Simulation summary

Calculations on Sc4GaAl3 (R-3m) with r²SCAN yield a 11 component of the elastic stiffness tensor in Voigt notation of 178 GPa, a 12 component of the elastic stiffness tensor in Voigt notation of 47.7 GPa, a 13 component of the elastic stiffness tensor in Voigt notation of 18.9 GPa, a 33 component of the elastic stiffness tensor in Voigt notation of 207 GPa, a 44 component of the elastic stiffness tensor in Voigt notation of 39.8 GPa and a 14 component of the elastic stiffness tensor in Voigt notation of -37.6 GPa. With r²SCAN, we obtain for VNi15Si4 (P4/mmm) a density of states at the Fermi level of 0.28 per eV per atom. With r²SCAN, we obtain for Zn2Cu3Ta (P4/mmm, No. 123) an unscreened free-carrier plasma energy ħω_p of 6.61 eV, a smallest eigenvalue of the unscreened plasma frequency tensor of 4.75 eV, a lowest bulk plasmon energy of 14.69 eV, a plasmonic figure of merit −ε′/ε″ at 633 nm of 1.7, an absorptance averaged over the solar spectrum in the opaque limit of 28 % and a visible light transmittance of a 10 nm film of 54 %. With r²SCAN+rVV10, we obtain for VO3H (P2_1/m, No. 11) a mh* (2° from a) of 5.4 m0, a b-axis hole mass mh,b of 7.6 m0 and a hole effective mass mh* at 2° from the (001) normal of 43 m0. Calculations on CeSO5H (P2_1/c, No. 14) with r²SCAN+U yield a mean atoms-in-molecules (AIM) basin volume for Ce of 17.2 Å³, a mean atoms-in-molecules (AIM) basin volume for H of 2.4 Å³, a mean atoms-in-molecules (AIM) basin volume for S of 3.4 Å³ and a mean atoms-in-molecules (AIM) basin volume for O of 14.3 Å³. With r²SCAN, we obtain for In2Pt3Rh (Pmc2_1, No. 26) a shortest Pt–In bond length of 2.70 Å and a shortest Rh–In bond length of 2.73 Å. With r²SCAN, we obtain for Al4Pt3PdCa2 (P-4m2, No. 115) a volume per atom of 18.7 A^3/atom. Calculations on GaAu3Mg2 (P-3m1, No. 164) with r²SCAN yield a CIELAB lightness L* of 92, a CIELAB a* (+ red, − green) of -1, a color parameter b* of 0.00 and a chroma (C*ab) of 1.